Simulation summary

crystal; case; functional; remark; result
unsupported 5-cation-layer HfO2 (010) slab cleaved from the antipolar Pbca phase; pristine surface, indexed using lattice parameters 10.0, 5.2 and 5.0 Å; r2SCAN+rVV10; not checked against measurements; "effective coordination number in cation layer 1 (counted from the surface, mean of both faces) 5.2; effective coordination number in cation layer 2 (counted from the surface, mean of both faces) 6.7; effective coordination number in cation layer 3 (counted from the surface, mean of both faces) 6.9"
a free-standing (111) film of 10 cation layers cut from polar orthorhombic (Pca21) ZrO2; polar axis c, bare; r2SCAN+rVV10; not checked against measurements; "effective coordination number in cation layer 1 (counted from the polarization's positive face) 5.4; effective coordination number in cation layer 2 (counted from the polarization's positive face) 6.7; effective coordination number in cation layer 3 (counted from the polarization's positive face) 6.6; effective coordination number in cation layer 4 (counted from the polarization's positive face) 6.5; effective coordination number in cation layer 5 (counted from the polarization's positive face) 6.5; effective coordination number in cation layer 6 (counted from the polarization's positive face) 6.5"